Computed values

Calculations on MnFeGe2 (P4/mmm) (at the lattice parameters of MnFeSi2) with GGA-PBEsol yield a density of states within about 0.2 eV of the Fermi level of 0.783 states/eV per atom, a mean Fermi velocity of 3.123 10⁵ m/s, a spin polarisation near the Fermi level of -22.74 %, a shear modulus (Hill average) of 119.3 GPa, a Young's modulus (Hill average) of 322.3 GPa and an elastic constant C11 of 507.2 GPa.
With OFR2, we obtain for CoAu2Ga2 (P3m1) a density of states within about 0.2 eV of the Fermi level of 0.572 states/eV per atom, a spin polarisation near the Fermi level of -28.79 % and a largest spin moment on one atom of 0.963 μB.
With HSEsol, we obtain for Nb4AlC2 (R-3m) a density of states within about 0.2 eV of the Fermi level of 0.399 states/eV per atom.
Calculations on Cd3HgSTe3 (R3m) (at the lattice parameters of Pb3HgSTe3) with GGA-PBEsol (remark: doubtful: a control may not isolate what it is meant to, or may not be quite as described) yield a density of states within about 0.2 eV of the Fermi level of 0.377 states/eV per atom.
Calculations on EuPt4Ag (F-43m) with r²SCAN (remark: not the ground state; doubtful) yield a density of states within about 0.2 eV of the Fermi level of 1.586 states/eV per atom.
With r²SCAN, we obtain for HfAlGe (Cmcm) (+1.5% equibiaxial strain in (001), other strain components zero) a density of states within about 0.2 eV of the Fermi level of 0.402 states/eV per atom, an energy relative to the unstrained cell of 5.722 meV/atom and a mean in-plane stress, positive in tension of 3.478 GPa.
Calculations on MoZn (I4/mmm) with optPBE-vdW yield a density of states within about 0.2 eV of the Fermi level of 0.397 states/eV per atom.
Calculations on BaAg2Ge2 (I4/mmm) (+1.6% [100] uniaxial strain) with MVS yield a density of states within about 0.2 eV of the Fermi level of 0.365 states/eV per atom.
With HSE03, we obtain for Au7Co (Fm-3m) (at the lattice parameters of Ir7Co) a density of states within about 0.2 eV of the Fermi level of 0.265 states/eV per atom, a spin polarisation near the Fermi level of -6.76 % and a largest spin moment on one atom of 2.013 μB.
With r²SCAN, we obtain for WMoRu5Ag (Amm2) (+2.4% biaxial strain in the (001) plane) (remark: doubtful: the average over energy may be far from the value at the Fermi level itself, and can even change the other way) a density of states within about 0.2 eV of the Fermi level of 0.754 states/eV per atom.
With r²SCAN, we obtain for La6InGa2 (P-62m) a density of states within about 0.2 eV of the Fermi level of 0.802 states/eV per atom.
Calculations on Z-phase TaCrN (P4/nmm) with r²SCAN yield a density of states within about 0.2 eV of the Fermi level of 0.350 states/eV per atom, a shear modulus (Hill average) of 187.3 GPa, a Young's modulus (Hill average) of 470.2 GPa, an elastic constant C11 of 630.5 GPa, an elastic constant C12 of 258.8 GPa and an elastic constant C13 of 156.0 GPa.